Within r2SCAN, one impact of a neutral 25 eV Ar atom on bare Si(100)-p(2×2) surface with asymmetric dimers (incident at 75° from the normal, on a line that passes 0.90 Å from Si at the top and 1.96 Å from Si 0.7 Å below the top, slab at 0 K, at the moment of the greatest force on the projectile) (remark: not checked against measurements; one trajectory, not a mean) is found to have a potential energy (relative to the slab at rest and the projectile far away) of 4.55 eV.